Simulation summary

| Crystal | Space group | System | Method | Depth of the defect's deepest level from the nearer band edge [eV] | Dopant acceptor ionisation energy from the valence-band edge [eV] |
|---|---|---|---|---|---|
| Sn3GeO8 | Immm | Ga on Sn's site | r²SCAN, against HSE06's band edges | 0.93 | 0.93 |